| Compound | Symmetry | Theory | Remark | Energy of mixing from MgAg2SnTe4 and MgAg2SnSe4 in the I-42m structure [meV/atom] |
|---|---|---|---|---|
| MgAg2SnTe3Se | Cm | HSE12s | doubtful: it includes the strain energy of another functional's geometry | 6.733 |